First-principles data

hexagonal intermetallic ScPdSn (space group P-62m, no. 189) | DFT (r2SCAN) (remark: metallic, and in good metals electrons carry most of the heat) | bulk over shear modulus: 2.15 | longitudinal sound speed: 4.89 km/s | transverse sound speed: 2.62 km/s | mean sound speed: 2.92 km/s | Debye temperature: 324 K | minimum lattice thermal conductivity: 0.78 W/(m K)
Rh3Zn3Sb (space group R-3m) | DFT (r2SCAN) (remark: metallic, and in good metals electrons carry most of the heat) | bulk over shear modulus: 3.04 | longitudinal sound speed: 4.92 km/s | transverse sound speed: 2.35 km/s | mean sound speed: 2.64 km/s | Debye temperature: 314 K | minimum lattice thermal conductivity: 0.85 W/(m K)